First-principles data

Task: estimate the DFT-HSE06 result for K5CuSbAs [R3m].
Answer: mass density 2.787 g cm⁻³, average nearest-neighbor distance 3.071 Å, lattice constant a 5.848 Å, unit-cell edge length c 27.51 Å and average distance from the K site to the atoms in its nearest-neighbour shell 3.925 Å

Q: What does DSH give for TaIrSi [F-43m] (uniaxial strain ε = -4.5% along [111])?
A: The computed bandgap is 1.13 eV.